DFT results

α-cristobalite SiO2(101) with 4.9 single silanols per nm², band of the symmetric C-H stretch of CH3 bonded to N (4 modes per cell) at the reacting site after the step O-H* + HfCp(NMe2)3 → O-Hf(C5H5)(NMe2)2* + HNMe2, 1.6 nm² cell by GGA-PBEsol (remark: not checked against measurements; the product may have lower forms; rough, from few k-points) => absolute IR intensity A per cell (E ∥ surface, both directions summed) 210 km/mol
(O$_{2}$)_i in amorphous In–Ga–Zn–O (In:Ga:Zn = 1:2:1), at a site beside a void where it rests at charge 0 as a triplet O2 molecule, with O bonded to Zn at 2.37 Å, and O bonded to no metal by HSE06 (relaxed in HSE06) (remark: a learned potential made the glass; not checked against measurements, and a related check on crystals missed; one site in one model; includes a lasting rearrangement of the glass) => (2−/0) thermodynamic transition level below the conduction band edge 0.78 eV, (−/0) thermodynamic transition level below the conduction band edge 0.85 eV, (2−/−) thermodynamic transition level below the conduction band edge 0.71 eV
Pca2_1 ZrO$_{2}$ (101) slab in vacuum (8 cation layers), polar axis c, with 1 × (O replaced by N on the positive face and H⁺ added on the negative face) per 37 Å² cell by r²SCAN+rVV10 (remark: not checked against measurements) => interlayer relaxation between cation layers 7 and 8 relative to the bulk (numbered from the positive polar surface) -10.5 %
a-In–Ga–Zn–O with cation ratio In:Ga:Zn = 4:2:3, O atom (bonded to 3 In and 1 Ga; 3.17 Å from the defect) at an O vacancy holding one H (charge -1; as H on metal; the missing O was bonded to 2 In and 1 Ga; nearest metals In at 1.9 Å, In at 2.1 Å, Ga at 2.9 Å, In at 3.1 Å and Ga at 3.2 Å) by LAK on r²SCAN geometries (remark: such values missed their lab check; a learned potential made the glass; it may ionize in a larger cell; metals trap two of the electrons, and in HSE06 such forms are almost never as stable as charge +1; includes a lasting rearrangement of the glass; the sign means little, as η is near 1) => electric quadrupole coupling constant C_Q of the O-17 nucleus -3.88 MHz
W(110) (clean surface), C atom (in C8H13Pt; bonded to H, 2 C and Pt) of reacted Pt(MeCp)Me3 (split into C8H13Pt (on W) and CH3 (on W)), coverage 0.88 per nm² by RPBE ΔSCF on r²SCAN+rVV10 geometries (remark: not checked against measurements; other products may be lower) => core-level C 1s binding-energy shift (relative to C bonded to H, 2 C and Pt in gaseous Pt(MeCp)Me3, 1.42, 1.43 and 2.33 Å from its heavy neighbours, after adding the adsorbate-free surface's work function) -0.90 eV
Cl atom elimination from CClBrI upon gas-phase electron capture to leave the CBrI⁻ anion by CCSD(T)//ωB97X-D3(BJ) (remark: not checked against measurements) => thermodynamic threshold energy at 0 K 0.86 eV
a-In–Ga–Zn–O with cation ratio In:Ga:Zn = 4:1:1, O atom (bonded to 3 In and 1 Ga; 3.14 Å from the defect) at interstitial H (charge -1; as a hydroxyl; nearest metals In at 2.4 Å, In at 2.5 Å, In at 2.8 Å, In at 2.9 Å and In at 2.9 Å) by LAK on r²SCAN geometries (remark: such values missed their lab check; a learned potential made the glass; it may ionize in a larger cell; metals trap two of the electrons, and in HSE06 such forms are almost never as stable as charge +1; includes a lasting rearrangement of the glass) => electric quadrupole coupling constant C_Q of the O-17 nucleus 2.51 MHz
gaseous IrCp(C4H6), name: (butadiene)(cyclopentadienyl)iridium by B2GP-PLYP-D3(BJ)//ωB97X-D3(BJ) (remark: not checked against measurements) => vertical ionization potential 7.34 eV, adiabatic ionization energy (AIE) 6.86 eV
indium gallium oxide (amorphous, 2 In per 1 Ga), O atom (bonded to 2 In and 2 Ga; 2.65 Å from the defect) at an O vacancy (charge +2; the missing O was bonded to 2 In and 1 Ga; nearest metals Ga at 1.8 Å, In at 2.5 Å, In at 2.6 Å, In at 2.9 Å and In at 3.4 Å) by r²SCAN (remark: such values missed their lab check; a learned potential made the glass; includes a lasting rearrangement of the glass) => electric quadrupole coupling constant C_Q of the O-17 nucleus 4.02 MHz, electric-field-gradient (EFG) asymmetry η 0.40
amorphous InGaZnO4 of low density (5.53 g/cm³), O atom (bonded to 1 Ga and 3 Zn; 3.73 Å from the defect) at an O vacancy (charge 0; the missing O was bonded to 2 In and 1 Ga; nearest metals Ga at 1.2 Å, In at 1.8 Å, In at 2.6 Å, Ga at 3.3 Å and Zn at 3.6 Å) by r²SCAN (remark: not checked against measurements; a learned potential made the glass; with the core hole its sign may differ) => initial-state chemical shift of the O 1s binding energy from its mean in the defect-free film -0.28 eV, initial-state O 1s core-level shift (CLS) from the same atom's binding energy in the pristine structure 0.02 eV
CH$_{3}$C(CH)NCCH$_{3}$ adsorbed on the Si-terminated CoSi$_{2}$(111) surface by rev-vdW-DF2 => smallest bond length between C of the adsorbate and Si of the surface 1.93 Å, smallest bond length between C of the adsorbate and Co of the surface 2.05 Å, smallest bond length between N of the adsorbate and Si of the surface 1.84 Å, longest C-C bond length in the adsorbate 1.51 Å, maximum C-N bond length within the adsorbate 1.47 Å
gas-phase ion-pair formation e⁻ + MoCp2 → MoCp⁺ + Cp⁻ + e⁻ by ωB97M-V//ωB97X-D3(BJ) (remark: not checked against measurements) => thermodynamic threshold energy at 0 K 9.40 eV
Mg-Ge co-doped wurtzite AlN with 16.7% Mg and 16.7% Ge on the cation sites, stress-free, one quasi-random Al32Mg8Ge8N48 cell, single domain by HSE (remark: not checked against measurements) => e$_{33}$ 1.34 C/m², e$_{31}$ -0.56 C/m², e$_{15}$ -0.33 C/m², piezoelectric modulus e$_{31}$,f of a laterally clamped film -0.95 C/m²
electron-impact ion-pair formation from gas-phase AlClBr giving AlBr⁺ and Cl⁻ by PBE0-D3(BJ)//ωB97X-D3(BJ) (remark: not checked against measurements) => thermodynamic threshold energy at 0 K 8.56 eV
gaseous ZnCl(hfac), name: chloro(hexafluoroacetylacetonato)zinc by ωB97X-D3(BJ) => zero-point vibrational energy 1.885 eV
zinc-blende AlAs (F-43m), interstitial B, in the lowest form on its migration path by r²SCAN (remark: a rival form or path lies close; not checked against measurements) => defect relaxation volume in charge state +1 at E$_{F}$ = E$_{VBM}$ 19.6 Å^3, defect relaxation volume in charge state +1 at E$_{F}$ = E$_{CBM}$ 16.4 Å^3